Simulation summary

According to DFT (r2SCAN), tetragonal Ti2Ir(101) in I4/mmm (Ti termination above Ir) has a mean of the two principal surface stresses (tension positive) of 3.4 N/m.
At the DFT (r2SCAN) level, monoclinic La3Ag2In4(20-1) in C2/m (a half-occupied layer of La termination above Ag) shows a mean of the two principal surface stresses (tension positive) of 0.7 N/m.
At the r²SCAN+rVV10 level, B1 PbS(210) (a half-occupied layer of PbS termination above PbS) shows a mean of the two principal surface stresses (tension positive) of 0.2 N/m.
According to r²SCAN+rVV10, tetragonal ordered Hg0.5Zn0.5Te(102) in I-42d (Te termination above Hg2Zn2Te2) has a mean of the two principal surface stresses (tension positive) of 0.3 N/m.
At the DFT (r2SCAN) level, monoclinic Ca2Pd2Al(110) in C2/c (Ca termination above Pd) shows a mean of the two principal surface stresses (tension positive) of 1.0 N/m.
According to DFT (r2SCAN), trigonal LiYCu2P2(10-10) in P-3m1 (a half-occupied layer of LiY termination above CuP) has a mean of the two principal surface stresses (tension positive) of 0.0 N/m.
According to DFT (r2SCAN), tetragonal MnGaSn(001) in I4/mmm (Sn termination above Ga) has a mean of the two principal surface stresses (tension positive) of 1.2 N/m.
At the DFT (r2SCAN) level, monoclinic Sr2Ag3Au(010) in Cm (Sr2Ag3Au termination above Sr2Ag3Au) shows a mean of the two principal surface stresses (tension positive) of 0.5 N/m.
According to DFT (r2SCAN), orthorhombic Sr3Zn4Ge4(010) in Immm (Sr3Zn4Ge4 termination above Sr3Zn4Ge4) has a mean of the two principal surface stresses (tension positive) of 0.3 N/m.
According to DFT (r2SCAN), tetragonal Y5Ir3(001) in P4/ncc (a half-occupied layer of Y termination above 4 Y) has a mean of the two principal surface stresses (tension positive) of 0.2 N/m.
At the DFT (r2SCAN) level, trigonal CaMgPt2Si2(10-11) in P-3m1 (a half-occupied layer of Mg termination above Pt) shows a mean of the two principal surface stresses (tension positive) of 0.9 N/m.
According to DFT (r2SCAN), the (010) facet of S phase (MgCuAl2) (Mg termination above 2 Al) has a mean of the two principal surface stresses (tension positive) of 0.0 N/m.
According to DFT (r2SCAN), orthorhombic TiGe(100) in Pnma (Ti termination above Ge) has a mean of the two principal surface stresses (tension positive) of -1.0 N/m.
According to DFT (r2SCAN), the (130) surface of V3GeN in Cmcm (ending in Ge over 3 V) has a mean of the two principal surface stresses (tension positive) of 3.0 N/m.
At the r²SCAN+rVV10 level, rhombohedral HgGa4Sb4Te(11-20) in R3m (HgGa4Sb4Te termination above HgGa4Sb4Te) shows a mean of the two principal surface stresses (tension positive) of 0.6 N/m.
At the DFT (r2SCAN) level, hexagonal Zr5AlPb3(10-11) in P6_3/mcm (a half-occupied layer of Zr2Al termination above Pb) shows a mean of the two principal surface stresses (tension positive) of 1.8 N/m.